Simulation summary

| compound | space group | system | theory | remark | result |
|---|---|---|---|---|---|
| orthorhombic La-Ag-Zn-In compound La₂Ag₄ZnIn₃ | Amm2 | - | r2SCAN | doubtful | density of states within about 0.2 eV of the Fermi level 0.591 states/eV per atom |
| Sc3Ag2Zn | P4/mmm | on the lattice of Sc3Cu2Zn | HSE06 | - | density of states within about 0.2 eV of the Fermi level 0.508 states/eV per atom |
| rhombohedral Si₃C | R3m | - | vdW-DF2 | - | density of states within about 0.2 eV of the Fermi level 0.067 states/eV per atom |
| tetragonal Cu-Ni compound Cu₃Ni | I4/mmm | lattice parameters set to Cu₃Al values | PBEsol | - | density of states within about 0.2 eV of the Fermi level 0.538 states/eV per atom; mean Fermi velocity 4.828 10⁵ m/s; largest spin moment on one atom 0.000 μB; Drude plasma energy (mean over directions) 5.811 eV; Drude plasma energy (in the basal plane) 5.709 eV; Drude plasma energy (along c) 6.010 eV |
| rhombohedral Ag-Sn compound AgSn₂ | R-3m | - | HSE06 | - | density of states within about 0.2 eV of the Fermi level 0.492 states/eV per atom |
| Au5Cu | P-62m | - | r2SCAN+SOC | - | density of states within about 0.2 eV of the Fermi level 0.297 states/eV per atom |
| tetragonal Hf-Pt-Co compound Hf₄PtCo | P4/mmm | - | r2SCAN+SOC | - | density of states within about 0.2 eV of the Fermi level 0.656 states/eV per atom; largest spin moment on one atom 1.401 μB; largest orbital moment on one atom, in size 0.063 μB |
| tetragonal CuAu₂SbS₄ | I-42m | lattice parameters set to Ag₂CuSbS₄ values | PBEsol | - | density of states within about 0.2 eV of the Fermi level 0.441 states/eV per atom |
| tetragonal Ta-Al compound Ta₈Al | I4/mmm | +1% biaxial strain parallel to (001), zero out-of-plane strain | PBEsol | - | density of states within about 0.2 eV of the Fermi level 1.070 states/eV per atom; energy relative to the unstrained cell 4.568 meV/atom; mean in-plane stress, positive in tension 3.957 GPa |
| hexagonal Ta₂SiC | P6₃/mmc | lattice parameters set to Ta₂GaC values | PBEsol | - | density of states within about 0.2 eV of the Fermi level 0.490 states/eV per atom |
| Y2SiTe | I41/amd | - | r2SCAN | - | density of states within about 0.2 eV of the Fermi level 0.131 states/eV per atom |
| tetragonal Zr-Ir compound Zr₂Ir | I4/mcm | +4.5% shear, axes [100] and [001] | rev-vdW-DF2 | - | density of states within about 0.2 eV of the Fermi level 1.202 states/eV per atom; energy relative to the unstrained cell 4.222 meV/atom; shear stress 1.491 GPa |
| RhCoP | F-43m | - | r2SCAN+rVV10 | - | density of states within about 0.2 eV of the Fermi level 0.389 states/eV per atom; mean Fermi velocity 6.824 10⁵ m/s |
| Zr2TiNbN4 | P3m1 | - | r2SCAN+SOC | - | density of states within about 0.2 eV of the Fermi level 0.400 states/eV per atom |
| Cd2HgMnS4 | R3m | - | rev-vdW-DF2 | not the ground state | density of states within about 0.2 eV of the Fermi level 0.024 states/eV per atom; spin polarisation near the Fermi level 74.71 %; largest spin moment on one atom 4.236 μB |
| monoclinic Rh₂Ba₂Si₃Ge₃ | C2 | under uniaxial strain of -1.5% in the [001] direction | PBEsol | - | density of states within about 0.2 eV of the Fermi level 0.411 states/eV per atom; energy relative to the unstrained cell 1.791 meV/atom; uniaxial stress, positive in tension -1.895 GPa |
| tetragonal In-Au-Zn compound In₃Au₄Zn | P4/mmm | - | LDA | - | density of states within about 0.2 eV of the Fermi level 0.406 states/eV per atom |
| trigonal Pt-Cu-Al compound PtCu₂Al₂ | P3m1 | - | AM05 | - | density of states within about 0.2 eV of the Fermi level 0.319 states/eV per atom |
| trigonal Fe₃Al₂Ge (iron aluminum germanide) | P-3m1 | - | PBEsol | - | density of states within about 0.2 eV of the Fermi level 0.924 states/eV per atom; spin polarisation near the Fermi level -42.30 %; shear modulus (Hill average) 118.5 GPa; Young's modulus (Hill average) 298.1 GPa; elastic constant C11 381.8 GPa; elastic constant C12 128.8 GPa |
| Hf2TiN | P63/mmc | - | r2SCAN+SOC | - | density of states within about 0.2 eV of the Fermi level 0.780 states/eV per atom |
| cubic W-Fe compound WFe₃ | Pm-3m | - | r2SCAN | - | density of states within about 0.2 eV of the Fermi level 0.555 states/eV per atom; mean Fermi velocity 3.515 10⁵ m/s; spin polarisation near the Fermi level -78.94 %; largest spin moment on one atom 1.685 μB |
| cubic Ti-Nb-Cu compound Ti₂NbCu | Fm-3m | lattice parameters set to Ti₂NbPd values | optB86b-vdW | - | density of states within about 0.2 eV of the Fermi level 0.981 states/eV per atom; mean Fermi velocity 2.609 10⁵ m/s |
| TiW2CN2 | Amm2 | - | r2SCAN | - | density of states within about 0.2 eV of the Fermi level 0.051 states/eV per atom |
| hexagonal Cr-Ni compound CrNi₂ | P6₃/mmc | - | HSE06 | doubtful: the cell isn't fully relaxed | density of states within about 0.2 eV of the Fermi level 0.396 states/eV per atom; spin polarisation near the Fermi level -8.61 %; largest spin moment on one atom 3.205 μB |
| trigonal In-Bi compound In₄Bi | P-3m1 | - | r2SCAN | - | density of states within about 0.2 eV of the Fermi level 0.417 states/eV per atom |
| trigonal Al₃NPSb | P3m1 | - | HISS | doubtful | density of states within about 0.2 eV of the Fermi level 0.206 states/eV per atom |
| rhombohedral Mn₅SSe₃Te | R3m | lattice parameters set to Zn₅SSe₃Te values | r2SCAN | - | density of states within about 0.2 eV of the Fermi level 0.224 states/eV per atom; spin polarisation near the Fermi level -60.23 %; largest spin moment on one atom 4.449 μB |
| tetragonal Nb-Ni-Cd compound NbNi₆Cd | P4/mmm | - | PBEsol+SOC | - | density of states within about 0.2 eV of the Fermi level 0.870 states/eV per atom |
| tetragonal LaPdZnGe₂ (lanthanum palladium zinc germanide) | I-4m2 | biaxially strained by -2% in the (110) plane | LDA+SOC | - | density of states within about 0.2 eV of the Fermi level 0.264 states/eV per atom |
| orthorhombic ordered Ba₀.₅Sr₀.₅Cu₂ | Immm | - | SG4 | - | density of states within about 0.2 eV of the Fermi level 0.408 states/eV per atom |
| tetragonal Mo-Ru-Cu compound MoRu₂Cu | P4/mmm | - | LDA | - | density of states within about 0.2 eV of the Fermi level 0.718 states/eV per atom; mean Fermi velocity 3.291 10⁵ m/s |
| tetragonal LaIrGe (lanthanum iridium germanide) | P4/nmm | - | PBEsol | - | density of states within about 0.2 eV of the Fermi level 0.743 states/eV per atom; shear modulus (Hill average) 42.33 GPa; Young's modulus (Hill average) 107.7 GPa; elastic constant C11 179.7 GPa; elastic constant C12 79.58 GPa; elastic constant C13 47.90 GPa |